Computed values

Compound, Space group, Method, Result
BiAl2Te4, No. 126, HSE, "theoretical direct gap Eg^dir 2.31 eV; theoretical E_gap with SO coupling 1.32 eV; theoretical direct gap Eg,dir with spin-orbit coupling included 1.48 eV"
NbV2O7, Pa-3, r2SCAN+U, Pugh's ductility index (B/G) 2.54; longitudinal wave speed cL 6.55 km/s; vt 3.33 km/s; average sound velocity 3.73 km/s; Debye temperature 434 K; minimum lattice thermal conductivity κ_min 1.1 W/mK
LaRhAu2, No. 15, r²SCAN, principal EFG component Vzz at the La site -12.2 ×10²¹ V/m²; electric field gradient asymmetry η at the lanthanum nucleus 0.57; absolute value of eQV_zz/h at the lanthanum nucleus 60.9 MHz; highest ν_NQR(La) 12.6 MHz; principal EFG component Vzz at the Rh site 11.8 ×10²¹ V/m²; electric field gradient asymmetry η at the rhodium nucleus 0.81
Ca5Bi2As, No. 62, r2SCAN+rVV10, principal EFG component Vzz at the Bi site 8.46 ×10²¹ V/m²; electric field gradient asymmetry η at the bismuth nucleus 0.88; absolute value of eQV_zz/h at the bismuth nucleus 86.3 MHz; highest ν_NQR(Bi) 13.4 MHz; principal EFG component Vzz at the As site 5.34 ×10²¹ V/m²; electric field gradient asymmetry η at the arsenic nucleus 0.13